First-principles data

Sc5Ti3As8 [Cm] by r2SCAN => mean Sc–neighbor distance (6 nearest neighbors) 2.707 angstrom, mean Ti–neighbor distance (6 nearest neighbors) 2.662 angstrom
Lu2ScCuO6 [P-1] by HSE06 => mean Sc–neighbor distance (6 nearest neighbors) 2.137 angstrom
Sb2ScBiSe3Te3 [Pm] by r²SCAN+D3(BJ) => mean Sc–neighbor distance (6 nearest neighbors) 2.811 angstrom, mean Bi–neighbor distance (6 nearest neighbors) 3.001 angstrom
Y2Sc2GeBiTe2 [P2/m] by r2SCAN => mean Sc–neighbor distance (6 nearest neighbors) 3.022 angstrom, mean Y–neighbor distance (6 nearest neighbors) 3.014 angstrom